Relaxed structures from a DFT study of an In vacancy near the interface of pseudomorphic In0.5Ga0.5As on InP(001)

They can include metastable forms and reference structures, such as a clean host or a free molecule. Learned potentials proposed many of the starting structures, and made any amorphous part.

A periodic cell (As112Ga48In143P80, charge -2, net moment 1 μB), relaxed in HSE06:
383
Lattice="11.8138 11.8138 0 -11.8138 11.8138 0 0 0 35.5036" pbc="T T T"
As -1.537 1.571 0.742
As 1.534 4.34 0.743
As -7.443 7.477 0.742
As -1.536 7.477 0.743
As 4.369 7.476 0.743
As -4.373 10.247 0.741
As 1.533 10.246 0.742
As 7.439 10.246 0.742
As -7.443 13.384 0.742
As -1.537 13.383 0.741
As 4.37 13.383 0.743
As -4.374 16.153 0.742
As 1.533 16.152 0.742
As 7.441 16.154 0.743
As -1.538 19.29 0.742
As 1.534 22.061 0.742
In -0.002 0.002 2.174
Ga -2.955 2.955 2.226
Ga 2.952 2.955 2.225
In -5.908 5.908 2.175
In -0.002 5.909 2.175
In 5.905 5.908 2.174
Ga -8.861 8.861 2.224
Ga -2.955 8.862 2.225
Ga 2.951 8.861 2.225
Ga 8.858 8.861 2.224
In -5.908 11.815 2.174
In -0.002 11.815 2.174
In 5.905 11.815 2.175
Ga -2.955 14.767 2.224
Ga 2.952 14.768 2.225
In -0.001 17.721 2.174
As -1.597 4.455 3.672
As 4.309 4.454 3.672
As -4.31 7.361 3.672
As 1.596 7.361 3.673
As -7.504 10.361 3.671
As -1.597 10.361 3.672
As 4.309 10.361 3.673
As 10.216 10.361 3.671
As -10.218 13.268 3.671
As -4.311 13.267 3.672
As 1.596 13.267 3.672
As 7.503 13.268 3.672
As -1.598 16.267 3.671
As 4.309 16.268 3.672
As -4.311 19.174 3.672
As 1.596 19.174 3.671
In 0 2.954 5.12
In -5.907 8.861 5.119
In 0 8.861 5.12
In 5.906 8.86 5.12
In -5.907 14.767 5.119
In -0.001 14.767 5.119
In 5.906 14.768 5.12
In -0.001 20.674 5.119
Ga -2.954 5.908 5.162
Ga 2.953 5.907 5.161
Ga -8.86 11.814 5.16
Ga -2.954 11.814 5.161
Ga 2.953 11.814 5.162
Ga 8.86 11.814 5.161
Ga -2.954 17.72 5.16
Ga 2.953 17.721 5.161
As -4.322 4.423 6.612
As 1.585 4.422 6.612
As -1.584 7.391 6.612
As 4.323 7.39 6.612
As -10.229 10.329 6.611
As -4.322 10.329 6.612
As 1.584 10.329 6.613
As 7.491 10.329 6.611
As -7.49 13.297 6.611
As -1.584 13.297 6.612
As 4.323 13.297 6.612
As 10.23 13.298 6.611
As -4.322 16.236 6.611
As 1.584 16.236 6.611
As -1.584 19.204 6.61
As 4.323 19.205 6.611
In 0.001 -0.001 8.083
Ga -2.952 2.953 8.083
Ga 2.954 2.952 8.083
In -5.906 5.907 8.084
In 0.001 5.906 8.085
In 5.907 5.906 8.084
Ga -8.86 8.86 8.083
Ga -2.952 8.86 8.085
Ga 2.954 8.859 8.084
Ga 8.861 8.859 8.082
In -5.906 11.813 8.084
In 0 11.813 8.085
In 5.907 11.813 8.084
Ga -2.953 14.766 8.084
Ga 2.954 14.766 8.084
In 0 17.72 8.083
As -1.59 4.428 9.553
As 4.317 4.427 9.552
As -4.314 7.383 9.553
As 1.593 7.383 9.553
As -7.496 10.334 9.552
As -1.59 10.335 9.553
As 4.317 10.335 9.553
As 10.224 10.334 9.55
As -10.221 13.29 9.552
As -4.314 13.289 9.552
As 1.593 13.29 9.553
As 7.5 13.29 9.551
As -1.59 16.241 9.552
As 4.317 16.242 9.552
As -4.314 19.197 9.551
As 1.593 19.197 9.551
In 0.003 2.952 11.027
Ga -2.951 5.906 11.026
Ga 2.955 5.904 11.025
In -5.904 8.86 11.028
In 0.002 8.859 11.029
In 5.908 8.858 11.027
Ga -8.858 11.812 11.024
Ga -2.952 11.812 11.027
Ga 2.954 11.811 11.026
Ga 8.862 11.812 11.022
In -5.904 14.765 11.027
In 0.001 14.765 11.028
In 5.909 14.766 11.026
Ga -2.952 17.719 11.024
Ga 2.955 17.72 11.024
In 0.002 20.672 11.027
As -4.321 4.437 12.492
As 1.587 4.437 12.494
As -1.582 7.373 12.494
As 4.325 7.371 12.492
As -10.226 10.344 12.492
As -4.319 10.343 12.494
As 1.586 10.344 12.495
As 7.493 10.345 12.491
As -7.487 13.277 12.492
As -1.581 13.278 12.494
As 4.325 13.28 12.491
As 10.232 13.278 12.49
As -4.319 16.25 12.492
As 1.586 16.251 12.491
As -1.581 19.185 12.492
As 4.325 19.186 12.492
Ga -2.95 2.951 13.945
Ga -8.856 8.859 13.948
Ga 2.955 8.856 13.948
Ga -8.855 14.764 13.946
Ga -2.951 14.765 13.949
Ga 2.955 14.764 13.946
Ga -2.951 20.673 13.944
In -5.904 5.905 13.991
In 0.003 5.906 13.992
Ga -2.947 8.861 13.953
In -11.811 11.811 13.989
In -5.903 11.811 13.994
In -0.001 11.808 13.998
In 5.908 11.811 13.991
In -5.904 17.716 13.99
In 0.002 17.716 13.992
As -1.595 4.402 15.431
As 4.316 4.399 15.434
As -4.306 7.404 15.429
As 1.598 7.408 15.434
As -7.495 10.305 15.435
As -1.596 10.312 15.442
As 4.311 10.31 15.431
As 10.219 10.31 15.431
As -10.213 13.311 15.431
As -4.305 13.311 15.432
As 1.602 13.312 15.429
As 7.503 13.316 15.431
As -1.59 16.212 15.435
As 4.311 16.218 15.43
As -4.307 19.22 15.429
As 1.6 19.219 15.43
In 0.005 2.953 16.932
Ga -2.945 5.909 16.885
Ga 2.957 5.903 16.878
In -5.889 8.859 16.944
In 5.907 8.855 16.931
Ga -8.854 11.809 16.878
Ga -2.955 11.817 16.901
Ga 2.949 11.805 16.887
Ga 8.861 11.814 16.877
In -5.898 14.759 16.938
In 0.002 14.75 16.943
In 5.906 14.768 16.937
Ga -2.948 17.718 16.877
Ga 2.956 17.718 16.884
In 0.004 20.671 16.933
In 0.004 8.858 16.951
As -4.375 4.528 18.359
As 1.542 4.518 18.362
As -1.547 7.298 18.366
As 4.374 7.286 18.361
As -10.271 10.424 18.36
As -4.334 10.393 18.373
As 1.523 10.445 18.37
As 7.442 10.43 18.358
As -7.43 13.184 18.365
As -1.499 13.165 18.373
As 4.365 13.202 18.359
As 10.278 13.199 18.358
As -4.36 16.331 18.361
As 1.538 16.332 18.358
As -1.529 19.099 18.36
As 4.376 19.102 18.358
In -2.953 2.962 19.919
In -8.845 8.859 19.931
In 2.937 8.859 19.914
In 2.931 14.75 19.939
In -8.848 14.761 19.923
In -2.893 14.766 19.913
In -2.953 20.67 19.916
In -5.892 5.927 19.985
In 0.002 5.921 19.961
In -2.848 8.916 20.018
In -11.809 11.813 19.963
In -5.897 11.751 19.966
In 5.897 11.813 19.966
In -5.903 17.712 19.969
In 0.002 17.708 19.977
In -0.063 11.713 20.066
P -4.537 13.418 21.317
P 1.473 1.497 21.413
P -1.473 4.418 21.411
P -4.437 7.432 21.414
P 1.451 7.424 21.42
P 7.378 7.405 21.413
P -7.364 10.287 21.436
P 4.426 10.318 21.41
P 1.439 13.311 21.414
P 7.374 13.315 21.408
P -7.376 16.222 21.423
P -1.443 16.212 21.433
P 4.434 16.224 21.402
P 1.473 19.217 21.41
P -1.469 22.128 21.41
P -1.644 10.481 21.564
In -0.093 8.95 22.824
In 0 2.964 22.9
In -2.956 5.941 22.866
In 2.937 5.924 22.862
In 5.896 8.861 22.9
In -8.838 11.818 22.863
In 2.917 11.815 22.866
In 8.858 11.816 22.864
In 5.899 14.774 22.907
In -2.958 17.699 22.863
In 2.957 17.717 22.876
In 0.005 20.67 22.909
In -5.815 8.927 23.003
In -0.069 14.677 23.002
In -5.914 14.776 22.968
P -4.277 10.527 24.171
P -1.669 13.138 24.169
P -7.382 7.384 24.343
P -1.494 7.415 24.347
P 1.44 10.355 24.346
P 1.473 16.244 24.342
P -4.428 4.446 24.351
P 1.477 4.444 24.36
P 4.417 7.382 24.36
P -10.324 10.345 24.353
P 7.385 10.345 24.354
P -7.382 13.261 24.387
P 4.414 13.285 24.35
P 10.332 13.287 24.354
P -4.403 16.246 24.388
P -1.483 19.183 24.353
In -3.04 8.966 25.719
In -0.11 11.9 25.717
In -2.959 2.964 25.819
In -5.911 5.924 25.826
In -0.023 5.94 25.8
In -8.844 8.857 25.826
In 2.918 8.884 25.798
In -5.816 11.717 25.757
In -11.809 11.813 25.82
In 5.895 11.819 25.819
In -2.859 14.677 25.756
In -8.857 14.764 25.82
In 2.935 14.77 25.825
In -5.904 17.719 25.821
In 0.003 17.704 25.826
In -2.953 20.669 25.819
P 1.471 1.48 27.301
P -1.477 4.442 27.291
P 4.428 4.433 27.3
P -4.422 7.41 27.271
P 1.467 7.392 27.292
P 7.379 7.389 27.302
P -7.377 10.348 27.29
P -1.489 10.35 27.256
P 4.419 10.339 27.29
P 10.337 10.338 27.296
P -4.432 13.29 27.267
P 1.446 13.279 27.269
P 7.379 13.293 27.295
P -1.487 16.238 27.29
P 4.429 16.245 27.295
P 1.473 19.199 27.296
In -2.964 5.93 28.743
In -5.908 8.86 28.747
In -0.028 8.887 28.727
In -2.957 11.817 28.728
In 2.928 11.824 28.742
In -5.891 14.751 28.738
In -0.001 14.768 28.747
In -0.007 2.963 28.758
In 2.945 5.915 28.754
In 5.896 8.867 28.758
In -8.852 11.812 28.757
In 8.857 11.817 28.762
In 5.901 14.772 28.763
In -2.952 17.712 28.757
In 2.952 17.722 28.764
In 0.001 20.673 28.764
P -1.485 1.488 30.241
P -4.424 4.432 30.234
P 1.478 4.429 30.241
P -7.389 7.394 30.241
P -1.484 7.401 30.231
P 4.419 7.394 30.241
P -10.334 10.335 30.242
P -4.426 10.335 30.231
P 1.471 10.331 30.23
P 7.383 10.333 30.241
P -7.388 13.304 30.237
P -1.487 13.298 30.231
P 4.415 13.296 30.234
P -4.432 16.236 30.237
P 1.478 16.237 30.241
P -1.487 19.206 30.242
In -0.002 0.003 31.689
In -2.958 2.961 31.723
In 2.953 2.956 31.721
In -5.909 5.909 31.687
In -0.007 5.917 31.681
In 5.904 5.906 31.684
In -8.861 8.862 31.724
In -2.959 8.867 31.715
In 2.943 8.867 31.718
In 8.857 8.862 31.726
In -5.906 11.813 31.68
In -0.007 11.819 31.679
In 5.898 11.818 31.686
In -2.954 14.766 31.716
In 2.95 14.769 31.724
In -0.002 17.721 31.688
P -1.472 4.456 33.187
P 4.433 4.454 33.189
P -4.437 7.365 33.187
P 1.467 7.366 33.188
P -7.379 10.362 33.188
P -1.473 10.361 33.186
P 4.431 10.359 33.188
P 10.339 10.361 33.19
P -10.345 13.273 33.189
P -4.439 13.271 33.186
P 1.467 13.269 33.188
P 7.373 13.272 33.187
P -1.475 16.266 33.188
P 4.435 16.266 33.189
P -4.441 19.177 33.189
P 1.468 19.178 33.19
In -0.002 2.957 34.635
In -5.908 8.862 34.634
In -0.004 8.864 34.634
In 5.902 8.862 34.635
In -5.908 14.768 34.634
In -0.003 14.768 34.634
In 5.904 14.769 34.638
In -0.002 20.676 34.637
In -2.956 5.91 34.682
In 2.95 5.91 34.681
In -8.861 11.816 34.682
In -2.956 11.815 34.679
In 2.949 11.816 34.682
In 8.856 11.817 34.682
In -2.956 17.721 34.682
In 2.952 17.722 34.682

A periodic cell (As112Ga48In143P80, charge -3), relaxed in HSE06:
383
Lattice="11.8138 11.8138 0 -11.8138 11.8138 0 0 0 35.5036" pbc="T T T"
As -1.535 1.57 0.741
As 1.536 4.339 0.74
As -7.442 7.477 0.739
As -1.535 7.476 0.739
As 4.37 7.476 0.74
As -4.371 10.246 0.738
As 1.534 10.245 0.739
As 7.441 10.245 0.741
As -7.442 13.383 0.739
As -1.537 13.382 0.738
As 4.371 13.382 0.74
As -4.373 16.152 0.739
As 1.534 16.152 0.739
As 7.443 16.153 0.74
As -1.537 19.289 0.74
As 1.535 22.06 0.74
In 0 0.001 2.173
Ga -2.954 2.954 2.224
Ga 2.954 2.954 2.223
In -5.907 5.908 2.172
In -0.001 5.908 2.172
In 5.907 5.907 2.172
Ga -8.861 8.861 2.223
Ga -2.954 8.861 2.222
Ga 2.952 8.861 2.223
Ga 8.86 8.86 2.224
In -5.907 11.814 2.171
In -0.001 11.814 2.171
In 5.906 11.814 2.173
Ga -2.954 14.767 2.222
Ga 2.953 14.768 2.223
In -0.001 17.72 2.172
As -1.597 4.454 3.671
As 4.31 4.454 3.671
As -4.31 7.361 3.67
As 1.596 7.361 3.671
As -7.504 10.361 3.67
As -1.597 10.361 3.67
As 4.309 10.361 3.671
As 10.217 10.361 3.671
As -10.217 13.268 3.671
As -4.311 13.267 3.67
As 1.596 13.267 3.67
As 7.503 13.267 3.671
As -1.598 16.267 3.67
As 4.31 16.268 3.67
As -4.311 19.174 3.671
As 1.596 19.174 3.67
In 0 2.954 5.12
In -5.907 8.861 5.12
In -0.001 8.861 5.12
In 5.906 8.861 5.12
In -5.907 14.767 5.12
In -0.001 14.767 5.12
In 5.906 14.768 5.12
In 0 20.674 5.12
Ga -2.954 5.908 5.161
Ga 2.953 5.907 5.161
Ga -8.86 11.814 5.161
Ga -2.954 11.814 5.161
Ga 2.952 11.814 5.161
Ga 8.86 11.814 5.161
Ga -2.954 17.72 5.161
Ga 2.953 17.721 5.161
As -4.324 4.425 6.612
As 1.584 4.423 6.612
As -1.585 7.391 6.612
As 4.322 7.391 6.612
As -10.23 10.331 6.612
As -4.323 10.33 6.612
As 1.583 10.331 6.612
As 7.491 10.33 6.612
As -7.491 13.297 6.612
As -1.585 13.298 6.612
As 4.322 13.298 6.612
As 10.229 13.298 6.612
As -4.323 16.237 6.612
As 1.584 16.237 6.611
As -1.584 19.204 6.612
As 4.322 19.205 6.611
In 0 0.001 8.087
Ga -2.955 2.955 8.085
Ga 2.954 2.954 8.085
In -5.908 5.908 8.087
In -0.001 5.908 8.087
In 5.906 5.907 8.087
Ga -8.861 8.861 8.086
Ga -2.953 8.861 8.087
Ga 2.952 8.861 8.086
Ga 8.86 8.86 8.085
In -5.906 11.814 8.088
In -0.001 11.814 8.088
In 5.906 11.814 8.087
Ga -2.954 14.767 8.087
Ga 2.953 14.767 8.086
In 0 17.72 8.088
As -1.592 4.429 9.553
As 4.316 4.428 9.553
As -4.317 7.386 9.554
As 1.59 7.386 9.553
As -7.498 10.335 9.554
As -1.592 10.336 9.555
As 4.315 10.336 9.553
As 10.223 10.335 9.553
As -10.223 13.292 9.553
As -4.316 13.292 9.555
As 1.59 13.293 9.554
As 7.497 13.293 9.553
As -1.591 16.242 9.554
As 4.315 16.243 9.553
As -4.315 19.199 9.553
As 1.591 19.199 9.553
In 0 2.955 11.032
Ga -2.954 5.908 11.029
Ga 2.953 5.907 11.027
In -5.906 8.863 11.037
In -0.001 8.861 11.035
In 5.906 8.86 11.032
Ga -8.859 11.815 11.029
Ga -2.954 11.814 11.033
Ga 2.951 11.814 11.029
Ga 8.86 11.814 11.026
In -5.907 14.767 11.035
In -0.002 14.766 11.037
In 5.905 14.768 11.034
Ga -2.954 17.72 11.03
Ga 2.953 17.721 11.03
In 0.001 20.674 11.034
As -4.325 4.442 12.496
As 1.584 4.441 12.494
As -1.587 7.375 12.496
As 4.322 7.373 12.494
As -10.228 10.346 12.496
As -4.323 10.348 12.499
As 1.582 10.35 12.496
As 7.491 10.348 12.493
As -7.49 13.278 12.496
As -1.585 13.28 12.499
As 4.32 13.282 12.496
As 10.229 13.28 12.493
As -4.321 16.253 12.496
As 1.583 16.255 12.496
As -1.583 19.186 12.496
As 4.323 19.188 12.496
In 0.002 0.002 13.997
Ga -2.953 2.955 13.95
Ga 2.955 2.955 13.95
In -5.905 5.913 14.004
In 0 5.91 13.998
In 5.906 5.904 13.998
Ga -8.856 8.863 13.957
Ga -2.95 8.865 13.961
Ga 2.951 8.859 13.951
Ga 8.859 8.86 13.95
In -5.903 11.818 14.008
In -0.005 11.811 14.008
In 5.904 11.813 13.997
Ga -2.958 14.763 13.961
Ga 2.948 14.766 13.957
In -0.003 17.716 14.004
As -1.599 4.406 15.433
As 4.313 4.401 15.435
As -4.313 7.416 15.441
As 1.593 7.414 15.435
As -7.498 10.308 15.441
As -1.6 10.314 15.445
As 4.306 10.313 15.434
As 10.219 10.31 15.434
As -10.214 13.316 15.434
As -4.308 13.314 15.445
As 1.59 13.32 15.441
As 7.5 13.318 15.434
As -1.595 16.213 15.441
As 4.308 16.22 15.435
As -4.309 19.222 15.433
As 1.598 19.222 15.435
In 0.004 2.959 16.935
Ga -2.946 5.919 16.89
Ga 2.953 5.907 16.878
In 5.902 8.856 16.934
Ga -8.847 11.821 16.891
Ga -2.954 11.814 16.923
Ga 2.939 11.807 16.892
Ga 8.86 11.814 16.881
In 5.903 14.77 16.945
Ga -2.961 17.71 16.89
Ga 2.953 17.721 16.894
In 0.003 20.672 16.945
In -5.885 8.884 16.971
In -0.002 8.863 16.957
In -0.023 14.744 16.97
In -5.906 14.765 16.957
As -4.376 4.533 18.362
As 1.538 4.524 18.361
As -1.558 7.311 18.373
As 4.369 7.291 18.361
As -10.268 10.426 18.362
As -4.364 10.436 18.4
As 7.441 10.429 18.359
As 1.511 10.456 18.377
As -7.419 13.173 18.377
As -1.544 13.192 18.4
As 4.361 13.203 18.362
As 10.279 13.2 18.359
As -4.35 16.317 18.373
As 1.531 16.333 18.361
As -1.531 19.096 18.361
As 4.375 19.109 18.362
In -2.952 2.965 19.921
In -8.83 8.877 19.945
In 2.928 8.862 19.912
In -8.836 14.766 19.912
In 2.922 14.751 19.945
In -2.956 20.663 19.92
In -5.893 5.935 19.99
In 0 5.929 19.959
In -2.865 8.948 20.017
In -11.803 11.816 19.966
In 5.895 11.812 19.967
In -3.043 14.68 20.017
In -5.907 17.699 19.959
In -0.015 17.693 19.99
In -0.094 11.728 20.064
In -5.814 11.901 20.064
P 1.482 1.498 21.41
P -1.471 4.421 21.41
P -4.436 7.439 21.414
P 1.46 7.416 21.421
P 7.377 7.394 21.41
P -7.339 10.319 21.414
P 4.424 10.316 21.41
P 1.432 13.309 21.414
P 7.374 13.315 21.407
P -7.368 16.212 21.421
P -1.472 16.189 21.414
P 4.432 16.225 21.402
P 1.474 19.216 21.402
P -1.468 22.127 21.407
P -1.638 10.476 21.584
P -4.269 13.152 21.584
In 2.953 5.907 22.846
In -0.084 8.942 22.815
In -5.823 14.686 22.815
In 0.009 2.963 22.892
In -2.954 5.949 22.863
In 5.897 8.851 22.891
In -8.817 11.815 22.862
In 2.909 11.813 22.863
In 8.86 11.814 22.861
In 5.897 14.775 22.905
In -2.954 17.679 22.863
In 2.953 17.721 22.877
In 0.008 20.666 22.905
In -5.816 8.951 22.991
In -0.092 14.677 22.991
P -4.255 10.514 24.182
P -1.653 13.114 24.182
P -4.426 4.447 24.348
P -7.377 7.389 24.335
P -1.487 7.411 24.349
P -10.321 10.345 24.347
P 1.445 10.348 24.349
P 7.385 10.341 24.349
P -7.353 13.28 24.349
P 4.413 13.283 24.347
P 10.335 13.287 24.349
P -4.421 16.217 24.349
P 1.469 16.239 24.335
P -1.482 19.181 24.348
P 1.485 4.441 24.356
P 4.421 7.373 24.356
In -3.04 8.952 25.726
In -5.816 11.727 25.726
In -0.092 11.901 25.727
In -2.868 14.676 25.726
In -2.956 2.964 25.811
In -5.911 5.927 25.818
In -0.016 5.933 25.792
In -8.84 8.858 25.818
In 2.926 8.876 25.79
In -11.803 11.812 25.812
In 5.895 11.816 25.812
In -8.833 14.752 25.79
In 2.933 14.771 25.818
In -5.892 17.695 25.792
In 0.003 17.701 25.818
In -2.952 20.664 25.811
P 1.482 1.48 27.289
P -1.473 4.437 27.289
P -4.42 7.398 27.279
P 1.472 7.387 27.29
P 7.379 7.377 27.289
P -7.368 10.35 27.279
P -1.48 10.342 27.257
P 4.423 10.334 27.289
P 10.339 10.337 27.29
P -4.428 13.286 27.257
P 1.46 13.278 27.279
P 7.381 13.291 27.29
P -7.379 16.241 27.29
P -1.488 16.23 27.279
P 4.43 16.245 27.29
P 1.476 19.197 27.29
In 0.003 2.957 28.746
In -2.96 5.921 28.743
In 2.953 5.907 28.741
In -5.907 8.861 28.737
In -0.022 8.882 28.724
In 5.903 8.858 28.746
In -8.847 11.808 28.743
In -2.954 11.814 28.714
In 2.939 11.82 28.743
In -5.886 14.746 28.724
In -0.001 14.767 28.737
In -2.948 17.707 28.743
In 8.86 11.814 28.754
In 5.902 14.771 28.755
In 2.953 17.721 28.756
In 0.004 20.671 28.755
P -1.48 1.486 30.236
P -4.423 4.425 30.236
P 1.483 4.425 30.235
P -7.387 7.393 30.237
P -1.48 7.396 30.23
P 4.423 7.389 30.235
P -10.33 10.333 30.236
P -4.423 10.333 30.226
P 1.477 10.327 30.23
P 7.386 10.329 30.236
P -7.384 13.301 30.23
P -1.485 13.295 30.226
P 4.422 13.295 30.236
P -4.428 16.233 30.231
P 1.479 16.235 30.237
P -1.485 19.203 30.236
In 0.001 0 31.682
In -2.954 2.955 31.718
In -5.908 5.908 31.681
In -0.003 5.912 31.676
In -8.859 8.86 31.717
In -2.957 8.865 31.707
In 2.948 8.863 31.712
In 8.86 8.859 31.718
In -5.904 11.811 31.671
In -0.004 11.817 31.671
In 5.905 11.815 31.682
In -8.856 14.766 31.712
In -2.951 14.764 31.707
In 2.952 14.768 31.717
In -5.905 17.716 31.676
In 0 17.72 31.681
P -1.47 4.453 33.185
P 4.436 4.452 33.185
P -4.435 7.364 33.184
P 1.47 7.363 33.185
P -7.377 10.361 33.184
P -1.471 10.359 33.182
P 4.434 10.357 33.185
P 10.342 10.359 33.187
P -10.342 13.271 33.185
P -4.437 13.269 33.182
P 1.469 13.268 33.184
P 7.378 13.269 33.187
P -1.473 16.264 33.184
P 4.436 16.265 33.187
P -4.438 19.175 33.185
P 1.469 19.177 33.187
In 0 2.955 34.632
In -5.907 8.861 34.629
In -0.002 8.862 34.628
In 5.906 8.86 34.632
In -5.906 14.766 34.629
In -0.001 14.767 34.629
In 5.906 14.768 34.633
In -0.001 20.675 34.633
In -2.954 5.909 34.676
In 2.953 5.907 34.676
In -8.859 11.814 34.677
In -2.954 11.814 34.673
In 2.952 11.814 34.676
In 8.86 11.814 34.68
In -2.954 17.72 34.676
In 2.953 17.721 34.678
